First-principles data

When the titanium antimonide Ti2Sb (P6_3/mmc) is calculated with PBEsol, the E_form is -0.43 eV per atom.
We ran mTASK on Nb5Cu intermetallic (Cmmm) and found that its density of states within about 0.4 eV of the Fermi energy is 0.920 states/eV per atom.
We ran MACE-MPA-0 (machine-learned potential) on Co2Ce2SiGeH2 (P4mm) (1 + 1 superlattice) and found that its atomic volume is 14.5 Å^3/atom.
When Cu3KRb2AsP (R3m) is calculated with LDA, the harmonic mean of the directional hole effective masses is 0.985 mₑ.